Task: estimate the hybrid DFT (HSE06) result for NaAuF2 in R-3m.
Answer: magnetic moment per atom 0.00 μB/atom

Q: What does DFT (PBE) give for K3TaTe4 in P-421c?
A: The magnetic moment per atom is 0.00 μB/atom.

Task: estimate the DFT (PBE) result for SrLuCuS3 (strontium lutetium copper sulfide) in Cmcm, no. 63.
Answer: magnetic moment per atom 0.00 μB/atom

Q: What does r²SCAN+U give for RbMnHfF7 in Cmcm (remark: the magnetic order is undecided)?
A: The magnetic moment per atom is 0.50 μB/atom.

Q: What does r²SCAN+rVV10 give for intermetallic Cs3Sn3Bi in R3m, no. 160?
A: The magnetic moment per atom is 0.00 μB/atom.

Q: What does DFT (r2SCAN) give for intermetallic YNi4Hg in F-43m, no. 216 (remark: the magnetic order is undecided)?
A: The magnetic moment per atom is 0.12 μB/atom.

Task: estimate the r²SCAN+U result for Ba2CoMnO6 (barium cobalt manganese oxide) in Pmma, no. 51.
Answer: magnetic moment per atom 0.00 μB/atom

Q: What does DFT (r2SCAN) give for MgSiO2(OH)2 in Pm, no. 6?
A: The magnetic moment per atom is 0.00 μB/atom.

Q: What does DFT (r2SCAN) give for KMnF4 in C2/c (remark: the magnetic order is undecided)?
A: The magnetic moment per atom is 0.67 μB/atom.

Q: What does HSEsol give for Cs2PdBr6 (cesium hexabromopalladate(IV)) in P6_3mc, no. 186?
A: The magnetic moment per atom is 0.00 μB/atom.

Task: estimate the r²SCAN+rVV10 result for Y2S3 (yttrium sulfide) in Fddd, no. 70.
Answer: magnetic moment per atom 0.00 μB/atom

Q: What does DFT (r2SCAN) give for RbPb2Ta3O10 (rubidium lead tantalum oxide) in Amm2, no. 38?
A: The magnetic moment per atom is 0.00 μB/atom.

Task: estimate the DFT (r2SCAN) result for intermetallic ThMnNi4 in P-62m, no. 189.
Answer: magnetic moment per atom 0.80 μB/atom

Task: estimate the r²SCAN+rVV10 result for KScGeS4 in P2_1, no. 4.
Answer: magnetic moment per atom 0.00 μB/atom

Q: What does DFT (PBE) give for CoCl2 (cobalt chloride) in Pbca, no. 61?
A: The magnetic moment per atom is 0.33 μB/atom.

Task: estimate the DFT (PBE) result for Lu2BiO4I in P4/nmm, no. 129.
Answer: magnetic moment per atom 0.00 μB/atom